Simulation summary

HSE06 predicts that C on Si's site near the interface of SiO2 on the polar faces of 4H-SiC (1.3 Å into the amorphous SiO2 from interface 2, the C face, (000-1), of 4H-SiC against SiO2, at a site bonded to 4 O) (remark: one site in one model; one charge is only metastable; this method missed its lab check) has an ε(+1/0) − E_VBM, 4H-SiC of -0.10 eV, a thermodynamic charge-transition level ε(+1/0) below the conduction-band minimum of 4H-SiC of 3.23 eV, a defect level (+1/0) above EV of a-SiO2 of 2.20 eV and an Ec − E(+1/0), amorphous SiO2 of 5.27 eV.